Simulation summary

With transition-state theory on rev-vdW-DF2//r²SCAN+rVV10, we obtain for MoCl5 adsorbed on a full inhibitor layer of (dimethylamino)trimethylsilane (bound by SiMe3(NMe2) + F* → C2H6N* + SiC3H9F; 2.5 per nm²) on a-HfO<sub>2</sub> with 6.7 F/nm² (surface cell area 1.19 nm², p = 10 Pa) (remark: not checked against measurements; one patch of a glass that a learned potential made; the slab has a lower form; with estimated vibrations) a log₁₀ of the equilibrium fractional surface coverage of the undissociated molecule at 400 °C, reactions excluded of -7.7.